{"formula": "Pd2GaAl", "sg": "P21", "xc": "DFT (r2SCAN)", "abs. cross section per particle volume (small sphere in water, 400–700 nm) [μm²/μm³]": 16, "abs. cross section per particle volume (small sphere in water, 700–1350 nm) [μm²/μm³]": 5.5}
{"formula": "Cu6ScSi2", "sg": "P4/mmm", "xc": "DFT (r2SCAN)", "ρ × λ (worst axis) [×10⁻¹⁶ Ω m²]": 11.7}
{"formula": "OsRuBa2O6", "sg": "R-3m", "xc": "DFT (r2SCAN)", "density of states at the Fermi level with spin-orbit coupling [per eV per atom]": 0.31}
{"formula": "Hg2PbSrF8", "sg": "I-4m2", "xc": "DFT (r2SCAN)", "theoretical VBM–CBM gap [eV]": 2.72}
{"formula": "Gd2Mn3Cu9P7", "sg": "P-6", "xc": "DFT (r2SCAN)", "manganese electric field gradient (Vzz) [×10²¹ V/m²]": -1.22, "asymmetry parameter of the electric field gradient at Mn": 0.64, "abs(CQ) for Mn [MHz]": 9.73, "highest Mn NQR frequency [MHz]": 2.73}
{"formula": "K3Sc(IO3)6", "sg": "P-1", "xc": "DFT (r2SCAN)", "oxygen 2p occupation number per atom": 5.0, "centroid of the occupied O 2p PDOS (E_VBM = 0) [eV]": -2.20}
{"formula": "TiTeS", "sg": "P3m1", "xc": "r2SCAN+rVV10", "formation energy per atom [eV per atom]": -1.19}
{"formula": "CrSn2F11", "sg": "Iba2", "xc": "r2SCAN+U", "average spin moment per Cr atom including induced moments [Bohr magnetons]": 3}
{"formula": "ThPbTl2Se4", "sg": "P2/m", "xc": "r2SCAN+rVV10", "lead electric field gradient (Vzz) [×10²¹ V/m²]": 7.06, "asymmetry parameter of the electric field gradient at Pb": 0.13, "thorium electric field gradient (Vzz) [×10²¹ V/m²]": 13.6, "asymmetry parameter of the electric field gradient at Th": 0.84, "abs(CQ) for Th [MHz]": 1019, "highest Th NQR frequency [MHz]": 277}
{"formula": "C14H10CdN6O6", "sg": "C2/c", "xc": "r2SCAN+rVV10", "mh* at 2° from [10−1] [m_e]": 19}
{"formula": "Li3Y(BO3)2", "sg": "P21/c", "xc": "r2SCAN with spin–orbit coupling", "valence-band spin splitting [meV]": 0.00, "valence-band spin-splitting coefficient α [eV Å]": 0.00, "conduction-band spin splitting [meV]": 0.00, "coefficient α of the linear-in-k spin splitting in the conduction band [eV Å]": 0.00}
{"formula": "Y8Sb3PTe4", "sg": "R-3m", "xc": "r2SCAN+rVV10", "formation energy per atom [eV per atom]": -1.58}